At the an optimally tuned hybrid (PBE-based) level, AgInSeS (space group I212121, #24) shows a tuned short-range Fock exchange fraction α of 30.4 % and a mean-square spread of the Wannier orbital chosen for optimal tuning of 2.47 Å². At the r²SCAN+rVV10 level, Cs2PbO2 (space group P-1, #2) shows a calculated bandgap energy of 2.1 eV. At the HSE06+D3 level, As4Se3 (space group Pnma, #62) shows a net magnetization of 0.0 Bohr magnetons per atom. According to DFT (r2SCAN), LiMgAg4 (space group C2/m, #12) has a formation energy from the elements of -0.1 eV/atom. At the DFT (r2SCAN) level, Na4Ca2MgSi2N6 (space group C2/m, #12) shows a formation energy from the elements of -0.8 eV/atom. At the hybrid DFT (HSE06) level, beta-WSi2 shows a calculated E_g^dir of 1.15 eV, a ρ of 10.00 g/cm³ and an energy above the convex hull of competing phases of 72 meV atom⁻¹. Experimentally, WSi2 (P6222) has a density of 10.12 g/cm³ (CrSi2 type (C40), X-ray density). According to r²SCAN+U, La3Mo2O10 (space group P1, #1) has a r2SCAN+U BTE phonon MFP at 50% thermal conductivity accumulation at 300 K of 18.6 nm and a four-phonon scattering fraction for heat-carrying modes at 300 K from the Boltzmann transport equation with r2SCAN+U of 5.1 %. According to r²SCAN+rVV10, the PbGeTe2 (001) surface (space group Pm, #6) has a surface energy of 0.4 J m-2. At the DFT (r2SCAN) level, the Sc3Fe (041) surface (space group Cmcm, #63) shows a surface energy of 1.2 J m-2. At the DFT (r2SCAN) level, MgCd2Se3 (space group Cc, #9) shows a K_0 of 51 GPa. At the Boltzmann equation in r²SCAN+U level, wolframite-type MnMoO4 (space group P2/c, #13) (remark: without scattering by spins) shows a ratio of maximum to minimum directional lattice thermal conductivity at 300 K from the Boltzmann transport equation with r2SCAN+U of 2.62, a r2SCAN+U BTE phonon thermal conductivity κ_ph in the direction of poorest heat conduction at 300 K of 2.73 W m⁻¹ K⁻¹, an average lattice thermal conductivity at 300 K from the Boltzmann transport equation with r2SCAN+U of 4.76 W m⁻¹ K⁻¹ and an orientationally averaged lattice contribution to the thermal conductivity for a crystallite size of 50 nm at 300 K (DFT+U, r2SCAN functional) of 3.5 W m⁻¹ K⁻¹. At the r²SCAN+rVV10 level, Cu2ZnGeTe2S2 (space group Fmm2, #42) shows a net magnetization of 0.0 Bohr magnetons per atom. At the r²SCAN+rVV10 level, MgPb2Bi2 (space group Cmc21, #36) shows a formation energy from the elements of -0.1 eV/atom. At the r²SCAN, from the optical spectrum level, ThOs2Si2 (space group I4/mmm) shows an intraband plasma frequency of 4.34 eV. At the r²SCAN+U level, Cr2Sb2O11 (space group R-3m, #166) shows a K_0 of 39 GPa. According to r²SCAN+rVV10 with independent particles and HSE06's gap, where absorption reaches 1 per μm, chalcopyrite MgSnAs2 has an absorption onset (α = 1 μm⁻¹) of 1.41 eV. According to the Boltzmann equation for a metal (on r²SCAN's electron-phonon coupling, with PBEsol's spin-orbit correction), ZrTa3C4 (space group R-3m, #166) (spin-orbit: if heavy) has a ρ_ph(300 K) of 26.36 μΩ-cm, a ρ_ph(300 K) along the best-conducting direction (r2SCAN, SOC-corrected where applicable) of 25.72 μΩ-cm, a resistivity anisotropy ρ_max/ρ_min (r2SCAN, with any spin-orbit correction) of 1.04, a r2SCAN electron mean free path at 300 K, including any spin-orbit correction of 4.1 nm, an electron Drude lifetime τ_D at T = 300 K from r2SCAN, with spin–orbit correction if any of 4.8 fs and a line resistivity at 8 nm linewidth and 300 K (square cross-section, r2SCAN with any spin-orbit coupling correction) of 40.4 μΩ-cm. At the Boltzmann equation in the hybrid HSE06 level, HfWO4 (space group I41/amd) (temperature: 300) (remark: without scattering by spins) shows an average lattice thermal conductivity at 300 K from the Boltzmann transport equation (HSE06) of 16.22 W m⁻¹ K⁻¹, a LTC in the most thermally resistive direction at 300 K from the phonon Boltzmann equation at the HSE06 level of 15.86 W m⁻¹ K⁻¹ and a lattice thermal conductivity anisotropy ratio κ_max/κ_min at 300 K (BTE, HSE06) of 1.03. According to a photodiode's simulation (drift-diffusion from r²SCAN and HSE06, with an input set by hand), Y2ScN3 (space group P-3m1) (wavelength: 355, thickness: 2000, diameter: 80, bias: 5, gap: HSE06, bands: semilocal, permittivity: 33) (remark: with an input set by hand) has a quantum efficiency at a wavelength of 355 nm of 100 %. At the r²SCAN+U level, NaCaMgFeSi4O12 (space group C2) shows a net magnetization of 0.0 Bohr magnetons per atom. At the DFT (r2SCAN) level, GdInO3 (space group P63cm, #185) shows a phonon mean free path at 50% cumulative lattice thermal conductivity at 300 K (BTE, r2SCAN) of 132.7 nm and a four-phonon contribution to the total scattering rate of heat-carrying phonons at 300 K (BTE, r2SCAN) of 4.0 %. According to anisotropic Eliashberg theory in PBEsol, SmPtGa (space group Pnma, #62) has an anisotropic Eliashberg T_c of 0.8 K. At the rev-vdW-DF2 level, Ta3WSe2S6 (space group Imm2, #44) shows a net magnetization of 0.0 Bohr magnetons per atom. According to r²SCAN+U, Cr8O21 (space group P-1, #2) has a calculated Kane energy at the minimum direct band gap of 0.01 eV, a calculated absorption onset offset E_onset − E_g of 0.06 eV, a birefringence at a wavelength of 589 nm of 0.467 and a real part of the complex refractive index at 589 nm of 2.88.